A (100)-oriented surface of orthorhombic IrLaCa2 (Pnma, orthorhombic) (11.3 Å thick) was studied in HSE12s, where its DOS within ~0.2 eV of E_F equals 0.865 states/eV per atom.